Relaxed structures from a DFT study of N on Si's site near the interface of pseudomorphic Si0.75Ge0.25 on Si(001)

They can include metastable forms and reference structures, such as a clean host or a free molecule. Learned potentials proposed many of the starting structures, and made any amorphous part.

A periodic cell (Ge30NSi209, charge -1), relaxed in r2SCAN:
240
Lattice="12.174 0 0 0 12.174 0 0 0 32.9198" pbc="T T T"
Si 7.939 0.608 0.709
Si 11.601 1.86 0.713
Si 3.065 3.041 0.732
Si 6.707 4.293 0.711
Ge 10.387 5.479 0.744
Si 5.49 7.937 0.733
Ge 9.148 9.153 0.725
Ge 0.668 10.318 0.703
Si 4.296 11.577 0.735
Si 1.862 6.706 0.752
Ge 0.067 0.031 2.104
Si 3.697 1.228 2.108
Ge 7.339 2.452 2.109
Si 11.029 3.635 2.14
Si 2.442 4.859 2.092
Si 6.132 6.117 2.076
Si 9.785 7.33 2.124
Si 4.887 9.757 2.117
Si 8.501 10.99 2.111
Si 1.276 8.519 2.155
Si 7.949 6.731 3.436
Si 1.91 0.622 3.505
Si 5.5 1.81 3.5
Si 9.207 3.045 3.485
Si 0.67 4.261 3.522
Ge 4.283 5.494 3.473
Si 11.611 7.909 3.492
Si 3.086 9.192 3.535
Si 6.694 10.377 3.497
Ge 10.357 11.575 3.494
Ge 8.563 4.899 4.845
Si 7.321 8.524 4.803
Si 11.004 9.723 4.844
Si 6.137 0.028 4.893
Si 9.781 1.25 4.879
Ge 4.926 3.638 4.932
Si 0.033 6.087 4.869
Si 3.639 7.33 4.856
Si 2.543 11.052 4.93
Ge 1.316 2.418 4.962
Si 7.955 0.722 6.215
Si 1.847 6.688 6.234
Ge 5.508 7.867 6.219
Ge 9.151 9.105 6.219
Ge 0.65 10.383 6.244
Si 11.575 1.836 6.28
Si 6.803 4.207 6.284
Si 10.403 5.476 6.252
Si 3.161 3.007 6.424
Si 4.344 11.738 6.362
Si 7.243 2.397 7.648
Si 10.978 3.662 7.638
Si 2.448 4.878 7.627
Si 6.102 6.008 7.611
Si 9.72 7.257 7.619
Si 1.217 8.496 7.591
Ge 4.882 9.773 7.593
Ge 8.533 11.027 7.59
Si 0.007 0.034 7.657
Si 3.839 1.306 7.987
Si 9.096 3.049 8.902
Si 1.838 0.608 9.019
Si 0.631 4.253 8.999
Si 4.314 5.28 8.975
Si 7.881 6.694 8.97
Ge 11.551 7.915 9.002
Ge 3.026 9.085 9.012
Si 6.657 10.499 8.967
Si 10.36 11.595 9.023
N 4.852 1.696 9.427
Si 4.791 3.287 10.249
Ge 5.885 0.234 10.275
Si 9.68 1.257 10.324
Si 8.453 4.834 10.309
Ge 7.264 8.594 10.348
Si 1.208 2.425 10.376
Si 0.01 6.059 10.373
Ge 3.679 7.153 10.386
Si 10.922 9.765 10.398
Si 2.345 10.935 10.383
Si 6.611 4.139 11.616
Si 7.841 0.694 11.678
Ge 11.525 1.794 11.734
Ge 10.28 5.498 11.704
Si 3.002 3.026 11.76
Si 1.796 6.649 11.777
Si 5.48 7.859 11.764
Si 9.098 9.17 11.755
Si 0.567 10.322 11.768
Ge 4.164 11.566 11.767
Si 7.291 2.461 13.108
Si 2.418 4.846 13.141
Si 6.054 5.987 13.056
Si 9.66 7.33 13.106
Si 1.212 8.503 13.108
Si 8.444 11.007 13.066
Si 12.141 12.132 13.143
Si 3.553 1.221 13.156
Ge 10.92 3.662 13.163
Ge 4.848 9.69 13.16
Si 1.776 0.562 14.521
Ge 5.441 1.819 14.501
Si 9.062 3.071 14.522
Si 0.613 4.249 14.509
Si 4.245 5.465 14.491
Si 7.859 6.657 14.462
Ge 11.517 7.93 14.484
Si 2.987 9.097 14.534
Si 6.698 10.352 14.514
Si 10.283 11.564 14.461
Si 7.282 8.497 15.847
Ge 9.687 1.216 15.888
Ge 1.195 2.414 15.911
Si 4.848 3.673 15.898
Si 8.483 4.884 15.888
Ge 12.162 6.066 15.912
Si 3.639 7.282 15.879
Si 10.897 9.772 15.874
Si 2.397 10.93 15.889
Si 6.056 12.143 15.898
Si 5.463 7.913 17.236
Si 9.096 9.111 17.237
Si 0.562 10.35 17.246
Si 7.852 0.587 17.282
Si 11.524 1.821 17.3
Si 3.052 3.05 17.28
Si 6.672 4.269 17.26
Si 10.298 5.461 17.277
Si 1.841 6.694 17.282
Si 4.225 11.549 17.252
Si 3.642 1.209 18.625
Si 7.277 2.435 18.627
Si 10.923 3.649 18.647
Si 2.425 4.866 18.644
Si 6.069 6.095 18.622
Si 9.718 7.303 18.623
Si 1.196 8.527 18.617
Si 4.85 9.73 18.617
Si 8.492 10.934 18.623
Si 12.15 12.165 18.636
Si 1.811 0.607 19.988
Si 5.462 1.823 19.997
Si 9.102 3.035 20.002
Si 0.59 4.26 19.995
Si 4.252 5.482 19.998
Si 7.895 6.698 19.991
Si 11.55 7.908 19.985
Si 3.024 9.133 19.985
Si 6.672 10.337 19.992
Si 10.322 11.55 19.989
Si 9.723 1.207 21.356
Si 1.206 2.433 21.355
Si 4.86 3.653 21.359
Si 8.506 4.871 21.357
Si 12.163 6.088 21.357
Si 3.639 7.309 21.355
Si 7.29 8.52 21.361
Si 10.945 9.732 21.355
Si 2.428 10.959 21.355
Si 6.079 12.17 21.356
Si 7.904 0.603 22.724
Si 11.554 1.822 22.717
Si 3.033 3.046 22.719
Si 6.687 4.261 22.725
Si 10.338 5.477 22.718
Si 1.817 6.698 22.72
Si 5.466 7.914 22.723
Si 9.122 9.127 22.722
Si 0.601 10.348 22.717
Si 4.254 11.567 22.72
Si 12.171 0.001 24.084
Si 3.65 1.222 24.083
Si 7.303 2.434 24.085
Si 10.953 3.652 24.082
Si 2.431 4.873 24.084
Si 6.083 6.089 24.087
Si 9.737 7.303 24.085
Si 1.215 8.525 24.085
Si 4.868 9.743 24.086
Si 8.522 10.956 24.089
Si 1.826 0.614 25.447
Si 5.478 1.827 25.448
Si 9.131 3.043 25.45
Si 0.607 4.265 25.446
Si 4.26 5.48 25.448
Si 7.914 6.695 25.449
Si 11.565 7.915 25.449
Si 3.044 9.135 25.448
Si 6.697 10.348 25.451
Si 10.35 11.569 25.452
Si 6.093 0.003 26.812
Si 9.748 1.224 26.819
Si 1.225 2.443 26.812
Si 4.877 3.655 26.811
Si 8.527 4.87 26.815
Si 0.005 6.092 26.815
Si 3.659 7.309 26.809
Si 7.315 8.523 26.813
Si 10.964 9.743 26.815
Si 2.442 10.964 26.81
Si 7.92 0.613 28.178
Si 11.579 1.839 28.18
Si 3.055 3.051 28.176
Si 6.702 4.261 28.18
Si 10.354 5.48 28.179
Si 1.836 6.704 28.175
Si 5.491 7.911 28.171
Si 9.141 9.136 28.18
Si 0.62 10.355 28.175
Si 4.269 11.57 28.176
Si 0.022 0.012 29.536
Si 3.67 1.228 29.541
Si 7.317 2.438 29.546
Si 2.454 4.881 29.539
Si 6.097 6.089 29.543
Si 9.75 7.308 29.541
Si 1.237 8.533 29.539
Si 4.89 9.739 29.53
Si 8.538 10.966 29.544
Si 10.975 3.664 29.554
Si 1.849 0.617 30.904
Si 5.493 1.833 30.915
Si 9.146 3.046 30.91
Si 0.639 4.279 30.911
Si 4.274 5.488 30.915
Si 7.923 6.7 30.906
Si 11.584 7.918 30.895
Si 3.075 9.131 30.899
Si 6.708 10.354 30.902
Si 10.373 11.585 30.898
Si 10.982 9.752 32.236
Si 2.505 10.969 32.25
Si 6.111 0.004 32.275
Si 9.77 1.227 32.282
Si 1.249 2.447 32.269
Si 4.882 3.662 32.281
Si 8.528 4.871 32.266
Si 0.053 6.117 32.273
Si 3.672 7.315 32.288
Si 7.296 8.524 32.263

A periodic cell (Ge30NSi209, charge -1), relaxed in r2SCAN:
240
Lattice="12.174 0 0 0 12.174 0 0 0 32.9198" pbc="T T T"
Si 7.905 0.623 0.709
Si 11.554 1.871 0.727
Si 3.028 3.059 0.734
Si 6.673 4.309 0.711
Ge 10.331 5.495 0.743
Si 1.818 6.729 0.742
Si 5.459 7.957 0.722
Ge 9.11 9.159 0.737
Ge 0.604 10.341 0.735
Si 4.256 11.592 0.738
Si 3.645 1.243 2.108
Ge 7.298 2.465 2.11
Si 10.951 3.65 2.138
Si 2.39 4.886 2.078
Si 6.099 6.142 2.066
Si 9.738 7.335 2.144
Si 4.846 9.768 2.112
Si 8.463 11.007 2.113
Ge 12.155 0.053 2.152
Si 1.229 8.529 2.163
Ge 4.232 5.555 3.439
Si 1.853 0.641 3.508
Si 5.453 1.831 3.489
Si 9.145 3.046 3.519
Si 0.588 4.307 3.48
Si 7.896 6.737 3.463
Si 11.561 7.931 3.507
Si 3.044 9.211 3.53
Si 6.662 10.382 3.48
Ge 10.254 11.615 3.571
Si 7.294 8.552 4.811
Si 6.083 0.029 4.862
Ge 1.177 2.465 4.892
Ge 4.837 3.688 4.868
Ge 8.504 4.897 4.879
Si 12.15 6.103 4.878
Si 3.607 7.367 4.868
Si 10.964 9.748 4.87
Si 2.505 11.066 4.926
Si 9.638 1.286 5.002
Si 1.797 6.724 6.229
Ge 5.474 7.958 6.228
Ge 9.123 9.12 6.24
Si 11.515 1.841 6.306
Si 3.007 3.105 6.278
Si 6.66 4.286 6.275
Si 10.352 5.472 6.276
Ge 0.628 10.408 6.251
Si 4.321 11.753 6.331
Si 7.765 0.702 6.359
Si 2.368 4.911 7.613
Si 6.048 6.1 7.614
Si 9.705 7.264 7.636
Si 1.213 8.531 7.599
Si 0.098 0.08 7.676
Si 3.901 1.507 7.73
Si 10.832 3.626 7.667
Ge 4.936 9.856 7.655
Ge 8.533 11.008 7.671
Si 6.912 2.48 7.752
N 5.256 2.433 8.512
Si 2.003 0.69 9.001
Si 8.938 2.963 9.011
Si 0.549 4.244 8.994
Si 4.236 5.432 8.957
Si 7.887 6.638 8.981
Ge 11.556 7.918 9.008
Ge 3.033 9.158 9.001
Si 10.43 11.602 9.032
Si 6.729 10.421 9.12
Si 4.925 3.439 10.013
Ge 6.109 0.197 10.333
Si 9.694 1.188 10.39
Si 1.244 2.442 10.356
Si 8.479 4.823 10.35
Si 0.022 6.063 10.378
Ge 3.671 7.253 10.394
Ge 7.322 8.495 10.381
Si 10.969 9.765 10.414
Si 2.442 11.001 10.391
Si 3.153 2.966 11.611
Si 6.641 4.104 11.608
Ge 11.581 1.769 11.728
Ge 10.323 5.475 11.725
Ge 4.328 11.521 11.749
Si 7.944 0.52 11.804
Si 1.827 6.639 11.772
Si 5.514 7.824 11.787
Si 9.155 9.13 11.779
Si 0.645 10.332 11.751
Si 3.64 1.183 13.095
Si 7.343 2.389 13.08
Si 2.524 4.787 13.051
Si 6.082 5.943 13.064
Si 9.71 7.3 13.127
Si 1.258 8.494 13.106
Ge 10.971 3.628 13.162
Ge 4.895 9.653 13.188
Si 8.562 10.918 13.18
Si 0.02 12.108 13.151
Si 1.853 0.548 14.483
Ge 5.491 1.794 14.488
Si 9.096 3.039 14.507
Si 0.704 4.208 14.455
Si 4.279 5.427 14.49
Si 7.893 6.628 14.465
Ge 11.571 7.912 14.491
Si 3.032 9.06 14.547
Si 6.745 10.306 14.548
Si 10.382 11.51 14.525
Ge 9.729 1.191 15.887
Ge 1.25 2.384 15.89
Si 4.887 3.638 15.895
Si 8.525 4.851 15.881
Ge 0.06 6.024 15.879
Si 3.67 7.243 15.884
Si 7.318 8.455 15.87
Si 10.973 9.728 15.923
Si 2.445 10.913 15.877
Si 6.095 12.119 15.899
Si 5.493 7.876 17.246
Si 9.138 9.081 17.25
Si 7.889 0.565 17.282
Si 11.57 1.803 17.287
Si 3.09 3.022 17.28
Si 6.708 4.242 17.257
Si 10.353 5.431 17.252
Si 1.879 6.66 17.289
Si 0.631 10.325 17.268
Si 4.263 11.526 17.252
Si 3.671 1.183 18.627
Si 7.307 2.412 18.627
Si 10.961 3.627 18.639
Si 2.456 4.834 18.649
Si 6.098 6.062 18.628
Si 9.762 7.268 18.618
Si 1.243 8.497 18.629
Si 4.879 9.704 18.617
Si 8.522 10.91 18.623
Si 0.01 12.147 18.634
Si 1.837 0.59 19.993
Si 5.487 1.803 19.997
Si 9.132 3.019 19.996
Si 0.615 4.24 19.999
Si 4.278 5.457 20.004
Si 7.928 6.673 19.987
Si 11.582 7.889 19.986
Si 3.06 9.109 19.997
Si 6.698 10.317 19.991
Si 10.35 11.535 19.986
Si 9.742 1.191 21.354
Si 1.223 2.415 21.36
Si 4.879 3.63 21.365
Si 8.527 4.85 21.358
Si 0.01 6.07 21.36
Si 3.664 7.286 21.364
Si 7.313 8.498 21.357
Si 10.965 9.716 21.353
Si 2.446 10.939 21.357
Si 6.096 12.15 21.356
Si 7.918 0.591 22.723
Si 11.567 1.81 22.719
Si 3.046 3.032 22.724
Si 6.702 4.246 22.726
Si 10.353 5.466 22.72
Si 1.833 6.685 22.724
Si 5.487 7.898 22.726
Si 9.137 9.116 22.721
Si 0.614 10.335 22.718
Si 4.267 11.554 22.722
Si 3.655 1.208 24.087
Si 7.309 2.42 24.087
Si 10.959 3.64 24.084
Si 2.437 4.86 24.088
Si 6.091 6.074 24.09
Si 9.742 7.292 24.087
Si 1.22 8.514 24.087
Si 4.875 9.729 24.086
Si 8.527 10.944 24.089
Si 0.002 12.162 24.085
Si 1.825 0.607 25.45
Si 3.045 9.129 25.449
Si 5.479 1.822 25.45
Si 9.132 3.038 25.451
Si 0.608 4.258 25.451
Si 4.261 5.474 25.452
Si 7.915 6.691 25.453
Si 11.565 7.91 25.451
Si 6.697 10.344 25.452
Si 10.35 11.563 25.453
Si 9.741 1.218 26.82
Si 1.217 2.436 26.816
Si 4.869 3.649 26.815
Si 8.52 4.864 26.817
Si 12.172 6.086 26.817
Si 3.65 7.304 26.812
Si 7.304 8.52 26.816
Si 10.956 9.738 26.816
Si 2.434 10.958 26.813
Si 6.085 12.172 26.816
Si 7.908 0.616 28.179
Si 11.565 1.837 28.185
Si 3.041 3.05 28.18
Si 6.69 4.264 28.182
Si 10.342 5.481 28.18
Si 1.823 6.703 28.179
Si 5.473 7.918 28.176
Si 9.127 9.139 28.18
Si 0.607 10.355 28.178
Si 4.255 11.573 28.18
Si 0.001 0.009 29.543
Si 3.647 1.228 29.548
Si 7.296 2.44 29.548
Si 2.432 4.88 29.544
Si 6.074 6.093 29.542
Si 9.728 7.31 29.54
Si 1.215 8.532 29.544
Si 4.863 9.745 29.538
Si 8.517 10.969 29.544
Si 10.955 3.664 29.555
Si 1.819 0.625 30.914
Si 5.468 1.843 30.917
Si 9.121 3.054 30.911
Si 0.61 4.283 30.917
Si 4.248 5.496 30.916
Si 7.895 6.713 30.901
Si 11.555 7.924 30.897
Si 3.04 9.145 30.91
Si 6.683 10.368 30.901
Si 10.345 11.587 30.904
Si 10.945 9.752 32.245
Si 6.077 0.015 32.278
Si 9.737 1.234 32.282
Si 1.21 2.453 32.28
Si 4.85 3.671 32.284
Si 8.489 4.884 32.257
Si 0.011 6.121 32.275
Si 3.639 7.325 32.286
Si 7.268 8.539 32.259
Si 2.454 10.98 32.272

A periodic cell (Ge30NSi209, charge -1), relaxed in r2SCAN:
240
Lattice="12.174 0 0 0 12.174 0 0 0 32.9198" pbc="T T T"
Si 7.959 0.547 0.646
Si 11.544 1.831 0.691
Si 3.044 2.993 0.714
Si 6.7 4.269 0.677
Si 1.818 6.629 0.703
Si 5.472 7.87 0.72
Ge 9.147 9.078 0.728
Ge 0.598 10.251 0.691
Si 4.266 11.514 0.715
Ge 10.362 5.43 0.767
Ge 7.402 2.415 1.998
Si 3.667 1.168 2.073
Si 2.409 4.808 2.071
Si 6.103 6.054 2.089
Si 1.199 8.409 2.098
Si 4.85 9.68 2.093
Si 8.499 10.939 2.072
Ge 12.1 12.147 2.056
Si 10.997 3.58 2.175
Si 9.752 7.263 2.176
Si 5.587 1.749 3.33
Si 1.798 0.511 3.374
Si 3.02 9.008 3.439
Si 6.703 10.3 3.417
Si 9.154 3.009 3.523
Si 0.665 4.199 3.525
Ge 4.24 5.413 3.474
Si 7.891 6.672 3.488
Si 11.591 7.847 3.535
Ge 10.253 11.571 3.57
Si 2.419 10.869 4.707
Si 6.157 12.148 4.737
Ge 4.931 3.478 4.806
Si 7.291 8.514 4.806
Ge 1.243 2.277 4.894
Ge 8.474 4.838 4.92
Si 0.023 6.004 4.921
Si 3.611 7.243 4.888
Si 10.98 9.7 4.869
Si 9.615 1.258 5.016
Si 3.432 1.943 5.883
Si 4.183 11.797 5.9
Ge 5.428 8.045 6.227
Ge 9.119 9.115 6.227
Ge 0.657 10.347 6.246
Si 11.515 1.815 6.314
Si 6.605 4.256 6.34
Si 10.346 5.447 6.288
Si 1.87 6.507 6.31
Si 7.695 0.725 6.383
Si 5.99 6.161 7.625
Si 9.7 7.27 7.634
Si 1.247 8.441 7.599
Ge 4.846 10.069 7.568
Ge 8.538 11.03 7.643
Si 0.123 0.083 7.683
Si 10.83 3.621 7.696
Si 6.793 2.493 7.918
Si 2.429 4.765 7.924
Si 3.522 2.567 8.035
N 5.153 2.803 8.703
Si 1.942 0.929 9.024
Si 8.906 3.002 9.038
Si 7.858 6.682 8.972
Ge 11.543 7.965 9.008
Ge 2.992 9.323 8.973
Si 10.426 11.649 9.025
Si 0.461 4.31 9.125
Si 4.222 5.679 9.118
Si 6.699 10.491 9.055
Ge 6.174 0.327 10.211
Si 4.913 3.739 10.23
Ge 7.289 8.566 10.348
Si 2.434 11.188 10.349
Si 9.696 1.241 10.403
Si 8.472 4.89 10.366
Si 12.147 6.163 10.439
Si 10.968 9.829 10.407
Si 1.143 2.538 10.492
Ge 3.643 7.507 10.465
Si 3.095 3.104 11.691
Si 6.683 4.243 11.725
Si 0.644 10.451 11.729
Ge 4.356 11.689 11.671
Si 7.929 0.598 11.796
Ge 11.511 1.842 11.823
Ge 10.284 5.565 11.772
Si 1.803 6.765 11.794
Si 5.518 7.962 11.83
Si 9.131 9.211 11.758
Si 3.634 1.283 13.1
Si 7.34 2.455 13.114
Si 2.483 4.919 13.1
Si 6.073 6.079 13.122
Si 9.67 7.398 13.146
Si 1.239 8.618 13.111
Si 12.17 -0.001 13.185
Ge 10.921 3.721 13.216
Ge 4.9 9.821 13.172
Si 8.543 10.995 13.176
Si 1.848 0.62 14.487
Ge 5.479 1.87 14.508
Si 0.67 4.301 14.485
Si 4.263 5.52 14.52
Si 7.879 6.731 14.514
Ge 11.55 8.008 14.492
Si 3.036 9.169 14.53
Si 10.358 11.571 14.541
Si 9.068 3.111 14.558
Si 6.74 10.403 14.567
Si 6.089 0.026 15.923
Ge 9.719 1.252 15.91
Ge 1.241 2.458 15.891
Si 4.874 3.715 15.908
Si 8.499 4.93 15.911
Ge 0.032 6.117 15.892
Si 3.658 7.345 15.888
Si 7.298 8.549 15.901
Si 10.948 9.798 15.944
Si 2.436 10.99 15.889
Si 7.883 0.627 17.305
Si 11.569 1.858 17.294
Si 3.079 3.083 17.286
Si 6.69 4.307 17.279
Si 10.338 5.498 17.268
Si 1.867 6.737 17.288
Si 5.477 7.946 17.265
Si 9.123 9.145 17.276
Si 0.62 10.387 17.274
Si 4.256 11.587 17.265
Si 0.005 0.027 18.643
Si 3.662 1.241 18.634
Si 7.299 2.47 18.642
Si 10.954 3.681 18.642
Si 2.445 4.898 18.645
Si 6.08 6.122 18.641
Si 9.744 7.323 18.636
Si 1.23 8.556 18.638
Si 4.865 9.764 18.634
Si 8.512 10.968 18.645
Si 1.834 0.631 19.999
Si 5.481 1.843 20.005
Si 9.131 3.061 20.002
Si 0.612 4.284 19.998
Si 4.266 5.499 20.01
Si 7.916 6.713 19.998
Si 11.574 7.931 19.993
Si 3.049 9.151 20.006
Si 6.69 10.358 20.004
Si 10.348 11.577 19.996
Si 6.089 0.012 21.363
Si 9.738 1.227 21.359
Si 1.219 2.452 21.359
Si 4.87 3.666 21.366
Si 8.521 4.883 21.363
Si 0.003 6.104 21.361
Si 3.653 7.321 21.368
Si 7.305 8.531 21.364
Si 10.959 9.751 21.359
Si 2.439 10.976 21.363
Si 7.917 0.61 22.723
Si 11.568 1.831 22.718
Si 3.044 3.051 22.724
Si 6.699 4.263 22.726
Si 10.351 5.485 22.721
Si 1.828 6.704 22.726
Si 5.483 7.916 22.727
Si 9.134 9.134 22.722
Si 0.613 10.355 22.721
Si 4.265 11.573 22.726
Si 0.002 0.004 24.083
Si 3.652 1.221 24.086
Si 7.305 2.432 24.085
Si 10.957 3.653 24.082
Si 2.435 4.873 24.085
Si 6.088 6.086 24.087
Si 9.741 7.305 24.084
Si 1.22 8.527 24.086
Si 4.874 9.741 24.084
Si 8.524 10.956 24.087
Si 1.829 0.603 25.447
Si 5.48 1.818 25.448
Si 9.133 3.033 25.444
Si 0.611 4.254 25.444
Si 4.263 5.47 25.446
Si 7.917 6.687 25.446
Si 11.569 7.908 25.445
Si 3.051 9.124 25.445
Si 6.699 10.341 25.448
Si 10.353 11.56 25.446
Si 9.739 1.206 26.81
Si 1.219 2.426 26.808
Si 4.868 3.641 26.808
Si 8.519 4.853 26.805
Si 0.001 6.077 26.805
Si 3.657 7.293 26.805
Si 7.307 8.51 26.807
Si 10.961 9.731 26.806
Si 2.443 10.946 26.806
Si 6.085 12.163 26.812
Si 7.912 0.591 28.172
Si 11.569 1.807 28.169
Si 3.046 3.024 28.173
Si 6.693 4.242 28.169
Si 10.348 5.454 28.16
Si 1.833 6.675 28.164
Si 5.484 7.891 28.169
Si 9.135 9.117 28.164
Si 0.622 10.324 28.163
Si 4.263 11.546 28.178
Si 3.652 1.198 29.542
Si 7.296 2.414 29.533
Si 10.957 3.631 29.529
Si 2.436 4.85 29.531
Si 6.087 6.062 29.536
Si 9.736 7.278 29.513
Si 1.226 8.495 29.528
Si 4.873 9.71 29.534
Si 8.522 10.935 29.532
Si 0.016 12.147 29.519
Si 1.826 0.577 30.903
Si 5.478 1.797 30.908
Si 9.126 3.022 30.884
Si 0.612 4.228 30.891
Si 4.259 5.45 30.9
Si 7.921 6.673 30.887
Si 11.567 7.86 30.867
Si 3.051 9.092 30.899
Si 6.699 10.312 30.898
Si 10.368 11.533 30.871
Si 9.76 1.188 32.22
Si 8.522 4.849 32.247
Si 0.009 6.05 32.249
Si 10.95 9.68 32.202
Si 1.217 2.406 32.264
Si 4.864 3.625 32.268
Si 3.649 7.266 32.276
Si 7.285 8.475 32.262
Si 2.457 10.923 32.254
Si 6.091 12.133 32.262
